DFT results

Sc2Ru2Al (space group Immm) / TASK / N(E) within ~0.2 eV of EF: 0.555 states/eV per atom
PbSnSSe (space group P2/m), -1.5% uniaxial strain along [100] / r²SCAN+rVV10 / volume per atom: 26 A^3/atom